DFT results

r2SCAN+rVV10 predicts that the (001) surface of SiO(SeO3) (P21) has a surface formation energy of 0.31 J m-2.